## MgO, N_O-B_Mg, q = 0
r2SCAN results
Bader charge of one Mg atom 3.0 Å from the defect center: 1.66 e
O Bader charge averaged over 2 atoms located 3.1 Å from the center of the defect: -1.67 e
Bader charge of one O atom 3.5 Å from the defect center: -1.64 e
Mg Bader charge averaged over 2 atoms located 4.2 Å from the center of the defect: 1.67 e
Bader charge of one Mg atom 4.7 Å from the defect center: 1.66 e

## GaP, Te_P-Mg_Ga, charge 0, atom: Mg with 3 P at 2.43 Å and 1 Te at 2.72 Å, part of the defect
r2SCAN results
net Bader charge on Mg in the ground state: 1.54 e

## ordered Hf0.5Zr0.5O2 [Pc], Y_Zr-Mg_Hf, polar orthorhombic phase, Hf and Zr in alternate (001) planes, charge -1, atom: Mg with 6 O at 1.99 to 2.22 Å, part of the defect
r2SCAN results
net Bader charge on Mg in the ground state: 1.70 e

## NbB2 [P6/mmm], Mg_Nb
r2SCAN results
partial charge on magnesium from Bader analysis: 1.70 e
μ(Mg): 0 Bohr magnetons
trace of the relaxation volume tensor: -0.6 Å^3
shortest magnesium-boron distance: 2.43 Å
shortest magnesium-niobium distance: 3.10 Å

## antiferrodistortive SrTiO3, Nb_Ti-Mg_Ti, charge -1, atom: Mg with 6 O at 2.01 to 2.03 Å, part of the defect
r2SCAN results
net Bader charge on Mg in the ground state: 1.67 e

## Mg atom occupying an W site in amorphous W64B20N16, averaged over the different sites
r2SCAN results
remark: a learned potential made the glass
atoms-in-molecules (AIM) charge on Mg: 1.62 e
volume assigned to magnesium by Bader partitioning of the charge density: 4.7 Å^3
Mg magmom: 0 Bohr magnetons
shortest Mg–X distance (X = any atom): 2.11 Å